Calculated properties

V2GeSn (P3m1) was studied in PBE (remark: without LO-TO splitting), where its highest zone-center phonon frequency equals 326 cm⁻¹.